We ran HSE06 on interstitial Ni in zinc-blende ZnS (F-43m) (remark: a lower state may be missing; this method missed its lab check on levels) and found that its emission FWHM at room temperature for hole capture in charge state 0 is 0.39 eV.
When a magnesium atom occupying an aluminum lattice site adjacent to an aluminum vacancy in rhombohedral lanthanum aluminium oxide (q = -2) is calculated with r2SCAN (remark: such values missed their lab check, which had only other elements), the ΔE_B(La 3d) w.r.t. perfect bulk (initial-state approx., 1 atom, 2.6 Å from defect center) is -0.18 eV, the ΔE_B(La 3d) w.r.t. perfect bulk (initial-state approx., 1 atom, 2.8 Å from defect center) is -0.66 eV, the ΔE_B(La 3d) w.r.t. perfect bulk (initial-state approx., 1 atom, 4.4 Å from defect center) is -0.24 eV and the initial-state La 3d core-level shift (CLS) in binding energy vs. pristine bulk, mean over 2 atoms 4.5 Å from the defect centre is -0.12 eV.
We ran HSE06 on r2SCAN geometries on interstitial Li at the As core of the 90° Shockley partial in GaAs (F-43m) (Burgers vector 1/6⟨112⟩, line along ⟨110⟩, glide plane (111), core structure: glide set, with the double-period reconstruction, one defect per 16.0 Å of line) (remark: not checked against measurements; includes the potential of a charged line, which depends on the cell) and found that its ε(+1/-3) − E_VBM,bulk at the core is 0.59 eV.
When substitutional indium in cubic diamond (carbon) (spin state with total moment 2 μB for defect charge +1 and 1 μB for defect charge 0) is calculated with DD-r2SCAN (remark: the carrier changes its orbital on the way; from an extrapolated curve; such barriers missed their lab check, and real ones can be far lower), the classical barrier for hole capture at charge state 0 (configuration-coordinate diagram) is 0.75 eV.
When HCO on acac-precovered Ru(0001) (2.5 acac/nm²) (1.59 nm² cell, acac: acetylacetonate) is calculated with rev-vdW-DF2 (remark: this method missed its lab check on clean surfaces; an adsorbed state may be short-lived), the formation energy w.r.t. CH₄(g) + H₂O(g) + H₂(g) is 1.17 eV.
We ran PBEsol on a single Bi adatom at a B step (with a triangular microfacet) of Ir(111) (remark: the same calculation in r2SCAN+rVV10 missed its lab check on metal adatoms) and found that its E_ad at the lower side of the step edge (isolated-atom reference, negative = stable) is -5.319 eV.
When Na_i at the 90° C-core Shockley partial in cubic carborundum (F-43m, no. 216) (Burgers vector 1/6⟨112⟩, line along ⟨110⟩, glide plane (111), core structure: glide set, with the double-period reconstruction, one defect per 12.3 Å of line) is calculated with HSE06 on r2SCAN geometries (remark: not checked against measurements), the thermodynamically stable defect charge state at the core, midgap Fermi level is 1 e and the equilibrium charge state q in the bulk for E_F = E_VBM + E_g/2 is 1 e.
When Bᵢ diffusion in orthorhombic molybdenum hemicarbide (Pbcn, no. 60) is calculated with PBEsol on rescaled r2SCAN geometries (remark: not checked against measurements), the activation energy for migration along [001] neglecting zero-point energy is 2.26 eV and the energy barrier for [001] diffusion with zero-point vibrational energy from r2SCAN is 2.23 eV.
We ran PBEsol on r2SCAN geometries on a cadmium atom occupying a carbon lattice site in hexagonal molybdenum monocarbide (P-6m2, no. 187) (remark: not checked against measurements) and found that its Cd impurity formation energy, referenced to bulk Cd and diamond is 9.53 eV.
When an O atom (bonded to 1 Ga and 2 Zn at 1.82 to 1.91 Å) (the lower in coupling of 2 such) in gallium zinc oxide (amorphous, 1 Ga per 1 Zn) (non-defective cell, melt-quench realization 7) is calculated with r2SCAN with semicore states (remark: such values missed their lab check; a learned potential made the glass; the sign means little, as η is near 1), the ¹⁷O quadrupole coupling constant (C_Q) is -5.13 MHz.
When interstitial Au in rutile MgF2 (P42/mnm) is calculated with DD-RSH-CAM (remark: a further charge may be stable; a lower state may be missing; the carriers may be the host's own; a charge may not be stable; the guest may have taken a host atom's site; this method missed its lab check), the highest stable defect charge state is 3 e.
We ran PBEsol ΔSCF on r2SCAN+rVV10 geometries on a C atom (bonded to 3 H and C; one of 2 alike) of intact adsorbed acetone on a-Si₂N₂O carrying 1.7 NH₂, 3.4 OH and 3.4 NH groups per square nanometre (coverage = 0.85/nm2) (remark: not checked against measurements; one small patch, and a learned potential made the glass; the surface is metastable, as it has a lower form) and found that its C 1s CLS referenced to C bonded to 3 H and C in the free acetone molecule is -1.26 eV.
When an O atom (neighbours In at 2.14 Å (which has 6 O), In at 2.18 Å (6 O), In at 2.24 Å (5 O), In at 2.40 Å (5 O)) in amorphous phase of In-Ga-Zn-O with 4:1:1 cation stoichiometry (defect-free, quenched sample 7, rearranged to a lower-energy structure, broadened by 1 eV, energy axis aligned to the experimental ZnO peak) is calculated with r2SCAN with a full core hole (remark: not checked against measurements; a learned potential made the glass), the O K-edge absorption intensity at the top of peak 1 of 3 (as a cross section) is 1.29 Mb, the X-ray absorption cross-section σ at the 2nd of 3 O K-edge peaks is 0.68 Mb and the photoabsorption cross-section σ at the 3rd of 3 O K-edge peaks is 0.92 Mb.
We ran HISS on near-interface oxygen vacancy in a-La₂O₃/a-SiO₂ (1.2 Å into the amorphous SiO2 from interface 1, total charge 0, reaction: Si-Si + a free H atom → Si• + H-Si, or a bridge of H) (remark: one path at one site in one model; not checked against measurements) and found that its activation energy of the forward reaction is 0.07 eV, its activation energy of the reverse reaction is 1.34 eV and its E_FS − E_IS is -1.28 eV.
When a Zn atom (bonded to 4 O; 2.03 Å from the defect) at an O vacancy (charge +2; the missing O was bonded to 3 In and 1 Zn; nearest metals Zn at 2.0 Å, In at 2.4 Å, In at 2.5 Å, In at 2.6 Å and In at 3.3 Å) in indium zinc oxide (amorphous, 2 In per 1 Zn) is calculated with r2SCAN (remark: not checked against measurements; a learned potential made the glass; without the cell's charged background, about 0.2 eV higher per unit of positive charge; with the core hole its sign may differ), the initial-state Zn 1s binding energy relative to the average for zinc in the defect-free film is 0.68 eV and the initial-state contribution to the Zn 1s binding energy shift, referenced to the same atom with no defect present is 0.58 eV.
When H trapped at a vacancy of C in Ti3SiC2 (P63/mmc) (H next to 6 Ti, including the vacancy's formation, H taken from H2 gas, removed C referred to the pure element) is calculated with RPBE on rescaled r2SCAN geometries (remark: not checked against measurements), the solution energy E_sol excluding zero-point energy is 1.59 eV and the energy of solution corrected for zero-point vibrations using r2SCAN frequencies is 1.61 eV.
We ran HSE06 ΔSCF on r2SCAN+rVV10 geometries on a surface O atom (bonded to 2 H and Ta; donating an H bond to O; 2.0 Å below the adsorbate-free surface's top heavy atom) beside reacted SiCl4 (split into Cl3Si (on O) and Cl (with no bond to the surface)) on amorphous Ta₂O₅ with 4.7 OH groups/nm² (coverage = 0.79/nm2) (remark: its lab check passed, but had no case like this; one small patch, and a learned potential made the glass; the surface is metastable, as it has a lower form; other products may be lower) and found that its O 1s core-level binding energy (CLBE, from the surface's pre-adsorption vacuum level, aligned to one measured peak) is 538.94 eV and its XPS chemical shift of O 1s from the substrate component is 3.62 eV.
We ran r2SCAN on a gallium atom occupying a hafnium lattice site adjacent to a tungsten atom occupying a hafnium lattice site in ordered Hf₀.₅Zr₀.₅O₂ (Pc, no. 7) (atomically ordered alloy, global-minimum geometry for each charge state q) (remark: the supercell may bias an open shell's anisotropy; not checked against measurements) and found that its lowest eigenvalue of the elastic dipole tensor in charge state 0 (positive for lattice expansion) is -10.3 eV, its middle principal value of the elastic dipole tensor P_ij at q = 0 (positive = expands the crystal) is -8.6 eV and its elastic dipole tensor, max. principal value (q = 0, > 0 for expansion) is -0.4 eV.
We ran RPBE at r2SCAN's lattice on a carbon atom occupying an oxygen lattice site adjacent to a strontium atom occupying a hafnium lattice site in polar orthorhombic hafnium(IV) oxide (Pca2₁, no. 29) (charge -2, at a 4-fold site of O, C1 symmetry, local vibrational mode: the only one, an asymmetric Hf-C-Hf stretch) (remark: its lab check passed, but had no case like this) and found that its harmonic vibrational frequency is 886 cm⁻¹.
We ran r2SCAN on a hafnium atom occupying a lanthanum lattice site adjacent to a lanthanum vacancy in hexagonal lanthanum sesquioxide (P-3m1, no. 164) (defect charge 0, O site with CN = 4, host d(O–La) = 2.37–2.45 Å) (remark: such values missed their lab check, which had only other elements) and found that its La 3d binding energy shift from the defect-free crystal in the initial-state approximation, for one atom 3.0 Å from the defect centre (lower value of 2 site types at this distance) is -0.03 eV, its La 3d BE shift vs. defect-free bulk in the initial-state approximation (single atom 3.0 Å from the defect centre, higher-valued of 2 environments at this distance) is 0.18 eV and its ΔE_B(La 3d) w.r.t. perfect bulk (initial-state approx., 1 atom, 3.4 Å from defect center) is 0.10 eV.
We ran G0W0@ωB97X-D3(BJ)//ωB97X-D3(BJ) on gaseous AlS (name: aluminium monosulfide) (remark: not checked against measurements) and found that its binding energy of occupied level 1 counted down from the HOMO, degenerate levels counted once is 9.4 eV, its binding energy of occupied level 2 counted down from the HOMO, degenerate levels counted once is 9.7 eV, its binding energy of occupied level 3 counted down from the HOMO, degenerate levels counted once is 11.5 eV, its binding energy of occupied level 4 counted down from the HOMO, degenerate levels counted once is 12.7 eV, its binding energy of occupied level 5 counted down from the HOMO, degenerate levels counted once is 19.9 eV and its binding energy of occupied level 6 counted down from the HOMO, degenerate levels counted once is 20.5 eV.
We ran LAK on r2SCAN geometries on a Zn atom (bonded to 5 O; 3.45 Å from the defect) at interstitial H (charge -1; as H on metal; nearest metals Zn at 1.7 Å, In at 2.0 Å, Zn at 2.8 Å, In at 3.3 Å and Zn at 3.4 Å) in amorphous phase of In-Ga-Zn-O with 1:1:4 cation stoichiometry (remark: such values missed their lab check; a learned potential made the glass; usually not the lowest form at this charge) and found that its ⁶⁷Zn C_Q is -18.6 MHz.
When ZnO (space group P63mc) with 1.39% Mo occupancy of the Zn sites (5.9×10²⁰ Mo atoms per cm³) (regular array of uncharged dopant atoms, r2SCAN-optimized cell of the undoped host, site point group 3m, spin-orbit effects omitted) is calculated with TASK on r2SCAN geometries (remark: not checked against measurements), the computed mean energy of the majority-spin Mo d level in the gap above the valence band edge is 1.00 eV, the computed E_min(Mo d, majority spin, gap) − E_VBM is 1.00 eV, the computed E_top(Mo d, majority spin, in gap) − E_VBM is 1.01 eV, the filling of the majority-spin Mo d level in the gap is 100 % and the Mo contribution to the Mo d level within the band gap, majority-spin channel is 70 %.
We ran PBEsol on HSE06 geometries on antisite boron on the nitrogen sublattice adjacent to a magnesium atom occupying a boron lattice site in hexagonal boron nitride (at the measured lattice, charge +2, spin 1/2, about Cs symmetry, nucleus: B with 3 N at 1.53 to 1.62 Å, part of the defect and with the most spin) (remark: the sign means little, as η is near 1) and found that its boron-11 quadrupole coupling constant (QCC) is -0.87 MHz.